DD-PBE0 run on F_i defect in amorphous Ga-Zn oxide, cation ratio Ga:Zn = 5:1, at a site where it rests at charge -1 as a fluoride ion, with F bonded to Ga at 2.08 Å, Ga at 2.13 Å, Fermi level at the conduction band minimum, against ½F2 (remark: a learned potential made the glass; not checked against measurements; one site in one model) finished: E_f (q = -1) = -4.55 eV
r2SCAN+rVV10//rev-vdW-DF2 run on RuHF4(ads) on Ru(0001) (remark: the same calculation in rev-vdW-DF2 missed its lab check) finished: formation energy w.r.t. Ru(s) + HF(g) + H2(g) = -0.96 eV